DFT results

orthorhombic rhodium(III) sulfide (#60), P atom occupying a S lattice site (site 1 of 2), 1 in 24 by DFT (r2SCAN) → ΔE_sub 0.59 eV
rhombohedral lanthanum aluminate (#167), Er atom occupying a La lattice site, 1 in 8 by DFT (r2SCAN) → ΔE_sub 0.19 eV
rhombohedral BaMg2Ag2Ga2 (#166), Zn atom occupying a Ga lattice site, 1 in 8 by hybrid DFT (HSE06) → ΔE_sub 0.37 eV
hexagonal SrAu3Ag2 (#191), Li atom occupying an Au lattice site, 1 in 18 by PET-OMAD-S (machine-learned potential) → ΔE_sub -0.30 eV
monoclinic Cu3In2GaSe6 (#5), Cd atom occupying a Cu lattice site (site 2 of 4), 1 in 6 by AM05 (remark: doubtful: it includes the strain energy of another functional's geometry) → ΔE_sub 0.04 eV
rhombohedral Sb4Te3 (#166), Ti atom occupying a Sb lattice site (6-fold site), 1 in 16 by DFT (r2SCAN) → ΔE_sub -1.39 eV
wolframite-type nickel molybdate, Zr atom occupying a Ni lattice site, 1 in 4 by r2SCAN+rVV10 (remark: not the ground state) → ΔE_sub -5.42 eV
A15 Nb3Au, Pt atom occupying a Nb lattice site, 1 in 24 by OFR2 (remark: doubtful: it includes the strain energy of another functional's geometry) → ΔE_sub -0.92 eV
orthorhombic ordered ZnS0.625Se0.375 (#25), As atom occupying a Se lattice site (site 2 of 2), 1 in 6 by PET-OMat-S (machine-learned potential) → ΔE_sub 1.85 eV
monoclinic Sc2Zr3C4 (#12), Nb atom occupying a Zr lattice site (6-fold site), 1 in 9 by hybrid DFT (HSE06) → ΔE_sub 0.07 eV
H2P2ZrO6, N atom occupying an O lattice site in a sheet, 1 in 18 by hybrid DFT (HSE06) → ΔE_sub 5.32 eV
trigonal Hf3Ta2S3Se7 (#156), Sb atom occupying a Se lattice site (site 4 of 7), 1 in 21 by r2SCAN+D3(BJ) → ΔE_sub 2.85 eV
monoclinic LaSbP2 (#8), Ca atom occupying a La lattice site, 1 in 9 by r2SCAN+rVV10 → ΔE_sub 1.52 eV
trigonal ordered ZnS0.125Se0.875 (#156), Cl atom occupying a Se lattice site (site 3 of 7), 1 in 21 by DFT (LDA) (remark: doubtful: it includes the strain energy of another functional's geometry) → ΔE_sub 1.12 eV
tetragonal Ti4RuNi3 (#123), Co atom occupying a Ni lattice site (site 2 of 3), 1 in 12 by DFT-PBEsol → ΔE_sub -0.08 eV
rhombohedral Zn7S4Se3 (#160), P atom occupying a Se lattice site (site 1 of 3), 1 in 9 by DFT-PBEsol → ΔE_sub 1.73 eV
Cu3Sn (P63/mmc), Sb substituting for Cu, 1 in 18 by DFT (LDA) (remark: doubtful: it includes the strain energy of another functional's geometry) → ΔE_sub 2.20 eV
rhombohedral ordered In0.75Ga0.25Se (#160), Bi atom occupying a Se lattice site (site 3 of 4), 1 in 16 by SOGGA11 (remark: doubtful: it includes the strain energy of another functional's geometry) → ΔE_sub 2.16 eV
monoclinic BaSb2P (#12), Rb atom occupying a Ba lattice site, 1 in 8 by hybrid DFT (HSE06) (remark: doubtful: it includes the strain energy of another functional's geometry) → ΔE_sub 2.10 eV
tetragonal LaFeSn3 (#107), Co atom occupying a Fe lattice site, 1 in 5 by DFT (LDA) (remark: doubtful: it includes the strain energy of another functional's geometry) → ΔE_sub -0.44 eV
monoclinic Pb4SnSe2Te3 (#12), Bi atom occupying a Te lattice site (site 2 of 2), 1 in 9 by hybrid DFT (HSE06) (remark: doubtful: it includes the strain energy of another functional's geometry) → ΔE_sub 1.75 eV
Ba2LaTaO6 (R-3), Lu substituting for Ba, 1 in 8 by vdW-DF-cx (remark: doubtful: it includes the strain energy of another functional's geometry) → ΔE_sub 1.78 eV
monoclinic BaW2O6 (#12), Mn atom occupying a W lattice site, 1 in 8 by DFT-PBEsol → ΔE_sub 0.93 eV
trigonal Ru3Co4Ge2Si2 (#156), Pt atom occupying a Ru lattice site (7-fold site), 1 in 9 by DFT-PBEsol → ΔE_sub -0.52 eV